Computed values

Formula & Symmetry & Case & Theory & Result \\
\hline
Mn2Fe3Al4 (10-10) surface & P-3m1, trigonal & 14.1 Å slab & DFT-LDA & work function 4.45 eV \\
ZrMoSe3Te & P3m1, trigonal & S-for-Se substitution (site 3 of 3), sublattice concentration 1/12 & LAK & density of electronic states g(E) within roughly 0.4 eV on either side of the Fermi level 0.350 states/eV per atom \\